Within MS1, NaCl-type MgSe is found to have a median optical transition energy E_med of 6.316 eV.
Within HSE06, SnGeSe2Te2 in P1 is found to have a median optical transition energy E_med of 4.075 eV.
tetragonal SnGe2C4Si in No. 82 was studied in HSE06, where its median optical transition energy E_med equals 7.588 eV and its alloy formation enthalpy from the I-4 parent compounds SnGe6Si and SnC6Si equals -193.0 meV atom⁻¹.
Within r2SCAN+rVV10, orthorhombic Ca3PbMo2O10 in No. 25 is found to have a median optical transition energy E_med of 7.164 eV.
Within r²SCAN, monoclinic Mg2AgGaSe3S in No. 8 is found to have a median optical transition energy E_med of 6.283 eV and an alloy formation enthalpy from the I-42m parent compounds Mg2AgGaS4 and Mg2AgGaSe4 of 3.193 meV atom⁻¹.